{"formula": "Ag2RhO2F", "sg": "P-3m1", "xc": "SevenNet-0 (machine-learned potential)", "enthalpy of formation [eV per atom]": -0.65}